Compound & Space group & Functional & Remark & Result \\
\hline
O4RhScZn & No. 74 & r2SCAN & - & stiffness coefficient c11 304 GPa; stiffness coefficient c12 127 GPa; stiffness coefficient c13 152 GPa; stiffness coefficient c22 298 GPa; stiffness coefficient c23 132 GPa; stiffness coefficient c33 214 GPa \\
SrMg2RhGa & P4/mmm & r2SCAN & - & stiffness coefficient c11 133 GPa; stiffness coefficient c12 8.9 GPa; stiffness coefficient c13 12.6 GPa; stiffness coefficient c33 183 GPa; stiffness coefficient c44 11.7 GPa; stiffness coefficient c66 8.1 GPa \\
Zr2NiPt & P21/m & r2SCAN & - & stiffness coefficient c11 230 GPa; stiffness coefficient c12 134 GPa; stiffness coefficient c13 125 GPa; stiffness coefficient c22 234 GPa; stiffness coefficient c23 149 GPa; stiffness coefficient c33 191 GPa \\
SiTeSe & C2/m & r²SCAN+rVV10 & elastically unstable & stiffness coefficient c44 12.5 GPa; stiffness coefficient c55 11.4 GPa; stiffness coefficient c66 -1.5 GPa; stiffness coefficient c15 -3.1 GPa; stiffness coefficient c25 4.9 GPa; stiffness coefficient c35 -2.7 GPa \\
Ir2O12Y5 & No. 12 & r2SCAN & - & stiffness coefficient c11 289 GPa; stiffness coefficient c12 103 GPa; stiffness coefficient c13 112 GPa; stiffness coefficient c22 301 GPa; stiffness coefficient c23 106 GPa; stiffness coefficient c33 246 GPa \\
Ga5RhZr3 & No. 189 & r2SCAN & - & stiffness coefficient c11 218 GPa; stiffness coefficient c12 85.6 GPa; stiffness coefficient c13 100 GPa; stiffness coefficient c33 221 GPa; stiffness coefficient c44 109 GPa \\
B2C3Th2 & No. 58 & r2SCAN & - & stiffness coefficient c44 78.8 GPa; stiffness coefficient c55 79.8 GPa; stiffness coefficient c66 130 GPa \\
AgBi2Cl8 & No. 2 & r²SCAN+rVV10 & - & stiffness coefficient c44 4.8 GPa; stiffness coefficient c55 6.7 GPa; stiffness coefficient c66 3.6 GPa; stiffness coefficient c14 1.9 GPa; stiffness coefficient c15 3.9 GPa; stiffness coefficient c16 2.6 GPa \\